Computed values

crystal  space group  case  theory  remark  result
HfO2  #29  (Sc_Hf–C_O) defect complex, charge 0, spin 1/2, on the O site with 3 Hf at a mean 2.10 Å, about C1 symmetry, nucleus: Hf with 6 O at 2.09 to 2.36 Å and 1 C at 2.21 Å, 2.21 Å from the atom with the most spin  r2SCAN on HSE06 geometries  this charge is never the stable one; the electron may be partly the host's own  site spin magnetisation (Voronoi-cell integration) 0.045 electrons
4H-SiC  -  (Ti_Si–Be_Si) defect complex, 4H polytype, charge -1, spin 1/2, on the hexagonal site of Si and the quasi-cubic site of Si, about C1 symmetry, nucleus: Si with 4 C at 1.86 to 1.90 Å, 1.86 Å from the atom with the most spin, the 2nd highest in isotropic coupling's size of 3 such  r2SCAN on HSE06 geometries  -  site spin magnetisation (Voronoi-cell integration) 0.002 electrons
HfZrO4  Pc  Mg on Hf's site next to W on Hf's site, polar orthorhombic phase, Hf and Zr in alternate (001) planes, charge +1, spin 1/2, about C1 symmetry, nucleus: Hf with 7 O at 2.02 to 2.28 Å, 2.28 Å from the atom with the most spin  DD-PBE0 on HSE06 geometries  -  site spin magnetisation (Voronoi-cell integration) -0.011 electrons
monoclinic ZrO2  P21/c  Ru on Zr's site, charge +1, spin 3/2, about C1 symmetry, nucleus: Ru with 6 O at 1.87 to 2.06 Å, part of the defect and with the most spin  HSE06 hybrid DFT  -  site spin magnetisation (Voronoi-cell integration) 2.154 electrons; s-orbital spin population in the atom's PAW sphere 0.009 electrons; p-orbital spin population in the atom's PAW sphere 0.010 electrons; d-orbital spin population in the atom's PAW sphere 2.100 electrons; f component of the site's PAW-sphere spin magnetisation 0.001 electrons
α-quartz SiO2  P3221  Zr on Si's site next to interstitial Cu, charge +2, spin 1/2, about C1 symmetry, nucleus: Si with 4 O at 1.59 to 1.66 Å, 2.82 Å from the atom with the most spin  r2SCAN on HSE06 geometries  -  site spin magnetisation (Voronoi-cell integration) 0.001 electrons
Si  -  (Sn_Si–S_Si) defect complex, charge +1, spin 1/2, about C3v symmetry, nucleus: Si with 4 Si at 2.35 to 2.36 Å, 3.86 Å from the atom with the most spin, mean of 3 alike  r2SCAN on HSE06 geometries  probably depends on the cell's size  site spin magnetisation (Voronoi-cell integration) 0.007 electrons
hexagonal La2O3  -  (O_i–Ge_La) defect complex, charge +2, spin 1/2, about C1 symmetry, nucleus: La with 8 O at 2.31 to 3.20 Å, 2.58 Å from the atom with the most spin  DD-PBE0 on HSE06 geometries  -  site spin magnetisation (Voronoi-cell integration) -0.002 electrons
zircon-type HfSiO4  -  (La_Hf–F_O) defect complex, charge -1, spin 1/2, about Cs symmetry, nucleus: Si with 4 O at 1.64 to 1.68 Å, 2.87 Å from the atom with the most spin  r2SCAN on HSE06 geometries  this charge is never the stable one  site spin magnetisation (Voronoi-cell integration) 0.120 electrons
wurtzite GaN  P63mc  Li on Ga's site next to S on N's site, charge +1, spin 1, about Cs symmetry, nucleus: Ga with 4 N at 1.94 to 1.95 Å, 3.53 Å from the atom with the most spin, mean of 2 alike  HSE06 hybrid DFT  -  site spin magnetisation (Voronoi-cell integration) -0.002 electrons; s-orbital spin population in the atom's PAW sphere -0.001 electrons; p-orbital spin population in the atom's PAW sphere -0.001 electrons
alpha-Al2O3  #167  (Si_Al–C_O) defect complex, charge 0, spin 1/2, about C1 symmetry, nucleus: C with 1 Si at 1.80 Å and 3 Al at 1.92 to 2.04 Å, part of the defect and with the most spin  r2SCAN on HSE06 geometries  -  site spin magnetisation (Voronoi-cell integration) 0.740 electrons
monoclinic Ga2O3  -  (Ca_Ga–Al_Ga) defect complex, charge +1, spin 1, on the Ga site with 6 O at a mean 2.00 Å and the Ga site with 6 O at a mean 2.00 Å, about C1 symmetry, nucleus: Ca with 6 O at 2.12 to 2.31 Å, part of the defect, 2.31 Å from the atom with the most spin  DD-PBE0 on HSE06 geometries  -  site spin magnetisation (Voronoi-cell integration) -0.004 electrons
cassiterite (SnO2)  -  Cd_Sn center, charge -1, spin 1/2, about C2h symmetry, nucleus: Sn with 6 O at 1.98 to 2.08 Å, 3.89 Å from the atom with the most spin, mean of 2 alike  PBEsol on HSE06 geometries  -  site spin magnetisation (Voronoi-cell integration) 0.000 electrons
sinoite (Si2N2O)  -  (F_O–B_Si) defect complex, charge -1, spin 1/2, about C1 symmetry, nucleus: Si with 1 F at 1.69 Å and 3 N at 1.79 to 1.91 Å, with the most spin  DD-PBE0 on HSE06 geometries  this charge is never the stable one  site spin magnetisation (Voronoi-cell integration) 0.553 electrons
GaAs  -  (Si_Ga–N_As) defect complex, charge 0, spin 1/2, about Cs symmetry, nucleus: Si with 1 N at 1.83 Å and 3 As at 2.45 to 2.46 Å, part of the defect and with the most spin  PBEsol on HSE06 geometries  this charge is never the stable one; probably depends on the cell's size  site spin magnetisation (Voronoi-cell integration) 0.075 electrons
cubic Y2O3  #206  (Zr_Y–Ca_Y) defect complex, charge -1, spin 1/2, on the Y site with 6 O at a mean 2.28 Å and the Y site with 6 O at a mean 2.28 Å, about C1 symmetry, nucleus: Y with 6 O at 2.27 to 2.33 Å, 3.82 Å from the atom with the most spin  PBEsol on HSE06 geometries  -  site spin magnetisation (Voronoi-cell integration) 0.104 electrons
GaP  -  Mn_Ga center, charge 0, spin 2, about C3v symmetry, nucleus: Ga with 4 P at 2.33 to 2.36 Å, 3.9 Å from the atom with the most spin, mean of 6 alike  r2SCAN on HSE06 geometries  -  site spin magnetisation (Voronoi-cell integration) 0.015 electrons
Ge  -  Ag_Ge center, at the measured lattice, charge -2, spin 1/2, about Cs symmetry, nucleus: Ge with 3 Ge at 2.43 to 2.45 Å and 1 Ag at 2.48 Å, with the most spin  DD-PBE0 on HSE06 geometries  probably depends on the cell's size; sensitive to the k-mesh  site spin magnetisation (Voronoi-cell integration) 0.188 electrons
zinc-blende Si0.5Ge0.5  -  Mn_Si center, an ordered alloy, charge +1, spin 1, about Td symmetry, nucleus: Ge with 4 Si at 2.40 to 2.41 Å, 6.07 Å from the atom with the most spin, mean of 12 alike  PBEsol on HSE06 geometries  may be spin-contaminated  site spin magnetisation (Voronoi-cell integration) -0.015 electrons
zircon-type ZrSiO4  -  (Y_Zr–Al_Si) defect complex, charge -1, spin 1/2, about Cs symmetry, nucleus: Si with 4 O at 1.61 to 1.63 Å, 4.02 Å from the atom with the most spin  PBEsol on HSE06 geometries  -  site spin magnetisation (Voronoi-cell integration) 0.000 electrons
wurtzite AlN  P63mc  Li on Al's site, charge 0, spin 1, about Cs symmetry, nucleus: Al with 4 N at 1.87 to 1.89 Å, 1.89 Å from the atom with the most spin, mean of 2 alike  HSE06 hybrid DFT  -  site spin magnetisation (Voronoi-cell integration) -0.002 electrons; s-orbital spin population in the atom's PAW sphere -0.003 electrons; p-orbital spin population in the atom's PAW sphere -0.005 electrons; d-orbital spin population in the atom's PAW sphere 0.004 electrons